- NbTaHf₂Se₈, two-dimensional crystal: MS2 DOS within ~0.4 eV of E_F 0.404 states/eV per atom
- SnSi4C3Ge2 (space group R3m), (11-20) surface, 3.5 Å film: r2SCAN meta-GGA (remark: doubtful: it includes the strain energy of another functional's geometry) γ_surf 0.66 J/m²
- Pt₂SnS₆ (space group P3̄1m, trigonal), two-dimensional crystal, 2 layers thick: optB88-vdW electron affinity (EA) 4.96 eV
- HgZnK₈P₂As₂ (space group Pm, monoclinic): GGA-PBE electron effective mass m* 0.27 m₀
- theta-Al₂O₃(001) slab, 11.0 Å thick film: HSE06@PBE computed smallest direct gap 4.520 eV; vs lab value: bulk Al2O3 (sapphire, R-3c): band gap 9.0 eV (300 K)
- Rh₃W (space group P6₃/mmc, hexagonal): DFT-LDA computed VBM–CBM gap 0.00 eV
- FeCo(001) slab (space group P2/c, monoclinic), 5.7 Å thick film: r2SCAN meta-GGA magnetization M 2.40 μB/atom
- ordered Hg₀.₅Zn₀.₅Te(112̄0) slab (space group R3m, rhombohedral), 4.4 Å thick film: DFT-LDA E_vac − E_VBM 5.33 eV